Simulation summary

Q: What does r2SCAN give for Ga2TiO5 (gallium titanium oxide) (space group C2/c, no. 15)?
A: The shear modulus is 87.9 GPa, the Young's modulus is 233 GPa, the Poisson's ratio (μ) is 0.32, the ρ_calc is 5.48 g/cm^3, the incompressibility K is 217 GPa and the A^U is 0.16.

Task: estimate the r2SCAN result for intermetallic HfNb2Zn (space group P4/mmm, no. 123).
Answer: ε″ (interband, 3 eV) 20 and ε″ (interband, 5 eV) 8.9

Q: What does r2SCAN give for Ag5Au6Sb (space group Immm)?
A: The theoretical electronic band gap E_g with SOC included is 0.00 eV.

Q: What does r²SCAN+rVV10 give for La4PNTe2 (space group P2/m, no. 10)?
A: The mean imaginary part of the interband dielectric function from 800 to 2500 nm is 9.5.

Q: What does r2SCAN give for intermetallic YMg5Pt2 (space group Immm, no. 71)?
A: The shear modulus is 28.7 GPa, the Young's modulus is 75.9 GPa, the Poisson's ratio (μ) is 0.32, the ρ_calc is 5.99 g/cm^3, the incompressibility K is 70.4 GPa and the A^U is 1.3.

Task: estimate the r2SCAN result for intermetallic Au4In3Sn (space group Pmm2, no. 25).
Answer: orbital-resolved DOS at E_F for Au 5d (eV⁻¹ per Au atom) 0.070, orbital-resolved DOS at E_F for In 5s (eV⁻¹ per In atom) 0.11, orbital-resolved DOS at E_F for In 5p (eV⁻¹ per In atom) 0.31, orbital-resolved DOS at E_F for Sn 5s (eV⁻¹ per Sn atom) 0.086 and orbital-resolved DOS at E_F for Sn 5p (eV⁻¹ per Sn atom) 0.43

Task: estimate the r2SCAN result for Pd6In2As (palladium indium arsenide) (space group P-62m, no. 189).
Answer: reflectivity at 450 nm 52 %, reflectivity at 550 nm 62 %, reflectivity at 633 nm 61 % and reflectivity at 650 nm 60 %

Task: estimate the r²SCAN+rVV10 result for TiVSe2I2 (space group Imm2, no. 44).
Answer: E_form -1.06 eV per atom

Task: estimate the r2SCAN result for ThGeN (space group P21/m, no. 11).
Answer: magnitude of C_Q(Ge) 14.5 MHz, highest pure quadrupole resonance frequency of germanium 2.30 MHz, electric field gradient V_zz at N 0.91 ×10²¹ V/m², EFG asymmetry parameter η at the N site 0.39, magnitude of C_Q(N) 0.449 MHz and highest pure quadrupole resonance frequency of nitrogen 0.380 MHz

Task: estimate the r2SCAN result for intermetallic Sr8MgAu2 (space group C2/m, no. 12) (remark: elastically unstable).
Answer: C46 0.8 GPa

Q: What does r2SCAN give for ScZrCS (space group P-3m1, no. 164)?
A: The E_form is -1.55 eV per atom.

Q: What does r2SCAN give for Zr2AuO (zirconium gold oxide) (space group Cmcm, no. 63)?
A: The orbital-resolved DOS at E_F for Zr 4d (eV⁻¹ per Zr atom) is 0.82, the orbital-resolved DOS at E_F for Au 5d (eV⁻¹ per Au atom) is 0.096 and the orbital-resolved DOS at E_F for O 2p (eV⁻¹ per O atom) is 0.10.

Q: What does r2SCAN give for intermetallic La2Zn2Ga (space group C2/m, no. 12)?
A: The mean Bader charge on lanthanum atoms is 1.18 e, the mean Bader charge on zinc atoms is -0.68 e and the mean Bader charge on gallium atoms is -1.01 e.

Q: What does r2SCAN give for AcGaO3 (space group Pm-3m)?
A: The number of 5f electrons per actinium atom in filled states is 0.4, the occupied Ac 5f band center relative to the valence band maximum is -1.98 eV, the number of 2p electrons per oxygen atom in filled states is 4.8 and the occupied O 2p band center relative to the valence band maximum is -1.73 eV.

Q: What does r2SCAN give for intermetallic Sc12Ni6Ag (space group Im-3, no. 204)?
A: The intraband plasma frequency is 1.31 eV, the rms Fermi velocity ⟨v_F²⟩^(1/2) is 1.15 ×10⁵ m/s, the resistivity–mean free path product (ρλ) is 37.2 ×10⁻¹⁶ Ω m² and the degree of spin polarization of the current is -16 %.

Task: estimate the r2SCAN result for ScPd5Zn2 (space group I4/mmm).
Answer: real dielectric function ε_1(633 nm) 3.8 and ε_2 at 633 nm 22

Task: estimate the r²SCAN+U shifted to the HSE06 gap result for delafossite silver ferrite (space group R-3m, no. 166).
Answer: ordinary refractive index at 589 nm 2.71 and index of refraction along c at a wavelength of 589 nm 2.56

Q: What does r2SCAN give for CdZn4Se5 (space group I-4m2)?
A: The basal-plane hole effective mass is 0.69 mₑ and the m_h* along c is 0.84 mₑ.

Q: What does r²SCAN+rVV10 give for C12H6F6N2O (space group C2/c, no. 15)?
A: The number of 2p electrons per carbon atom in filled states is 2.4, the occupied C 2p band center relative to the valence band maximum is -5.17 eV, the number of 1s electrons per hydrogen atom in filled states is 0.7, the occupied H 1s band center relative to the valence band maximum is -5.67 eV, the number of 2p electrons per oxygen atom in filled states is 4.3 and the occupied O 2p band center relative to the valence band maximum is -4.69 eV.

Task: estimate the r²SCAN+rVV10 result for Rb2AgLuI6 (rubidium silver lutetium iodide) (space group Fm-3m, no. 225).
Answer: average volume per atom 41.4 Å3/atom

Task: estimate the r²SCAN+U+rVV10 result for Rb3Mo2Cl9 (rubidium molybdenum chloride) (space group P63/mmc, no. 194).
Answer: net spin moment 0.00 μ_B/atom

Task: estimate the r2SCAN result for intermetallic Pd6AgZn (space group P4/mmm, no. 123).
Answer: real dielectric function ε_1(633 nm) -10 and ε_2 at 633 nm 17

Q: What does r2SCAN give for intermetallic CrNi2Ru (space group Pmmn, no. 59)?
A: The orbital-resolved DOS at E_F for Cr 3d (eV⁻¹ per Cr atom) is 0.73, the orbital-resolved DOS at E_F for Ni 3d (eV⁻¹ per Ni atom) is 1.03 and the orbital-resolved DOS at E_F for Ru 4d (eV⁻¹ per Ru atom) is 0.99.

Q: What does r2SCAN give for PdRh3Te6 (palladium rhodium telluride) (space group R3, no. 146)?
A: The mean imaginary part of the interband dielectric function from 800 to 2500 nm is 31.